Calculated properties

Task: estimate the WC result for beta-cobalt.
Answer: net magnetic moment μ 1.61 μB per atom
Measurements on it find a saturation moment per atom of 1.7 μB (close-packed cubic).

Q: What does rev-vdW-DF2 give for the (110) surface of B2 NiMn in Pm-3m (10.3 Å film)?
A: The net magnetic moment μ is 2.17 μB per atom.